Simulation summary

calcium palladium zinc antimonide (Ca2Pd4ZnSb3) [P-4m2, No. 115], neutral palladium vacancy (V_Pd) (site 1 of 3), periodic cell with 30 atoms by r2SCAN meta-GGA → DOS within ~0.4 eV of E_F 0.425 states/eV per atom